Q: What does r²SCAN with HSE06 band edges give for Ru on AlAs(001) (remark: this method failed a lab check: a barrier's change between two contacts on one III–V crystal; this method failed a lab check: a barrier's change between two nitrides or other such compounds on Si or Ge)?
A: The electron barrier is 0.732 eV and the hole barrier is 1.26 eV.